Simulation summary

| formula | space group | theory | result |
|---|---|---|---|
| Fe2CoPt | R3m | DFT (PBE) | density of states within about 0.2 eV of the Fermi level 0.881 states/eV per atom; mean Fermi velocity 3.121 10⁵ m/s; spin polarisation near the Fermi level -60.65 %; largest spin moment on one atom 2.811 μB |
| Ba2TiSnO6 | P4/mmm | HSE06 hybrid DFT | calculated band gap 3.49 eV |
| L12 TiPd3 | - | DFT (PBE) | Poisson's ratio (Hill average) 0.291; longitudinal speed of sound in a polycrystal 5.422 km/s; transverse speed of sound in a polycrystal 2.944 km/s; elastic Debye temperature 395.7 K |
| BaAl2TiO6 | P4/mmm | r2SCAN meta-GGA | hole mass (harmonic mean over directions) 1.921 m_e |